First-principles data

formula & space group & case & functional & remark & result \\
\hline
orthorhombic Pb₂SnSSe₂ & Imm2 & - & DFT (PBEsol) & - & shear modulus (Hill average) 30.89 GPa; Young's modulus (Hill average) 78.55 GPa; Poisson's ratio (Hill average) 0.272; longitudinal speed of sound in a polycrystal 3.620 km/s; transverse speed of sound in a polycrystal 2.027 km/s; elastic Debye temperature 225.0 K \\
triclinic Ba₂AgCu & P1̄ & neutral carbon at an interstitial site (Cᵢ), 32-atom cell, from the pure elements & vdW-DF2 & doubtful: it includes the strain energy of another functional's geometry & defect formation energy 1.27 eV \\
Sn3TeSe8 & R-3m & sheet, 2 layers & DFT (LDA) & doubtful: the gap is so narrow that the bands may be crossed or inverted & calculated band gap 0.09 eV \\
(101̄1) rhombohedral lead hafnium oxide surface & R3̄ & 13.9 Å film & SOGGA & - & ionization energy 5.22 eV \\
LaRhPdSi2 & I-4m2 & - & PBEsol+DMFT & - & largest lasting moment of a d shell in the paramagnet 0.109 μB; largest instantaneous moment of a d shell 1.189 μB; mass enhancement of the quasiparticles 1.067 \\
(110) tetragonal ordered W₁.₅Mo₀.₅Cr surface & P4/mmm & 8.6 Å film & HLE17 & - & density of states within about 0.2 eV of the Fermi level 1.003 states/eV per atom \\
tetragonal Ce₄Cu₄O₄Te₃S & I4mm & - & SevenNet-0 (machine-learned potential) & - & transverse speed of sound in a polycrystal 1.887 km/s; elastic Debye temperature 237.5 K \\
monoclinic Hf₄Zr₃C₃N₄ & Cm & boron-for-carbon substitution (B_C) (site 2 of 3), 1 in 9 & hybrid DFT (HSE06) & - & substitution energy 0.98 eV \\
tetragonal Fe₆Co₄PdNi & P4mm & manganese-for-iron substitution (Mn_Fe) (site 6 of 6), 16.7% Mn & DFT (r2SCAN) & - & density of states within about 0.4 eV of the Fermi level 0.598 states/eV per atom; spin polarisation near the Fermi level -52.96 %; net spin moment of the cell 26.38 μB; largest spin moment on one atom 3.334 μB \\
tetragonal cadmium tin diarsenide & P4̄m2 & - & SevenNet-0 (machine-learned potential) & - & volume 29.5 Å³/atom \\
rhombohedral Co₄Cu & R3̄m & - & N12 & doubtful: it includes the strain energy of another functional's geometry & energy of formation 0.06 eV/atom \\
orthorhombic ordered Hf₀.₇₅Ti₀.₂₅Bi & Pmmn & - & rVV10 & - & energy of formation -0.12 eV/atom \\
Cr3NAs & I4/mcm & (100) surface, 10.5 Å film & DFT (PBEsol) & doubtful: the cells may be in different spin or electronic states, so their differences needn't come from the stated change & net moment 0.30 μB/atom \\
NbSn₃S₈ & - & 2D slab & DFT (PBEsol) & doubtful: the k-points may have missed a band edge, or a crossing of bands & ionization energy 5.70 eV \\
NaAlH4 & I41/a & - & hybrid DFT (HSE06) & - & calculated band gap 5.81 eV \\
Ni3Ti-type TiPd₃ & - & arsenic-for-palladium substitution (As_Pd) (site 2 of 2), 1 in 36 & DFT (r2SCAN) & doubtful: the average over energy may be far from the value at the Fermi level itself, and can even change the other way & density of states within about 0.4 eV of the Fermi level 0.662 states/eV per atom \\